Simulation summary

Compound; Symmetry; Method; Bulk elastic modulus [GPa]; expt.
C15 Laves phase BaPt₂; -; DFT (r2SCAN); 116; -
HfSe₅; Cmcm, #63; r2SCAN+D4; 28; -
ScTi₃N₄; I4/mmm, #139; DFT (r2SCAN); 273; -
Cs₆KPt; C2/c, #15; DFT (r2SCAN); 2; -
Ca₃IrO₆; R3̄, #148; DFT (r2SCAN); 115; -
LiMg₆Rh₂; P4₂/mnm, #136; DFT (r2SCAN); 70; -
Ag2HgSnTe2Se2; C2; r2SCAN+rVV10; 36; -
Th₃Bi₂As; C2/m, #12; r2SCAN+rVV10; 85; -
LiY₄Mg₃; R3̄m, #166; DFT (r2SCAN); 40; -
LiN; Immm, #71; DFT (r2SCAN); 69; -
YNiAg; Cmcm, #63; DFT (r2SCAN); 88; -
Zr₂InC MAX phase; -; DFT (r2SCAN); 127; bulk modulus 127 GPa (MAX phase)
alpha-LuAlB₄; -; DFT (r2SCAN); 188; -
Pd7Se2; P21/c; DFT (r2SCAN); 145; -
ScNiCu; Pnma; DFT (r2SCAN); 125; -
Zn₂InSbO₆; R3, #146; DFT (r2SCAN); 184; -
MnFe₃Si₄; R3, #146; DFT (r2SCAN); 210; -
Tm₅S₇; C2/m, #12; r2SCAN+rVV10; 92; -
calcite-type TiBO3; R-3c; DFT (r2SCAN); 192; -
MnMoTeO₆; P2₁2₁2, #18; r2SCAN+U+rVV10; 67; -
Hf2NbTe2; I4/mmm; r2SCAN+D4; 53; -
RbKP3; Fmmm; DFT (r2SCAN); 18; -
LiLa2RuO6; P21/c; DFT (r2SCAN); 105; -
Fe₂O(SO₄)₂; Cmce, #64; r2SCAN+U; 50; -
Y₂Fe₂Co₁₅; R3̄m, #166; DFT (r2SCAN); 158; -
Y₂S; P4/nmm, #129; DFT (r2SCAN); 69; -
La₂Pt₃P; R3̄m, #166; DFT (r2SCAN); 137; -
Nb4AlC2; Cmcm; DFT (r2SCAN); 215; -
Sc2OsPb; P4/mmm; r2SCAN+rVV10; 92; -
Sc₅Ge₂Te₂; Cmce, #64; r2SCAN+rVV10; 75; -
Sc5O7; C2/m; DFT (r2SCAN); 193; -
Zr₃S₄; Cmmm, #65; DFT (r2SCAN); 103; -